PBE predicts that WO₂ (tungsten(IV) oxide) (P2₁/c) has a mean distance from W to its 7 nearest neighbours of 2.090 Å.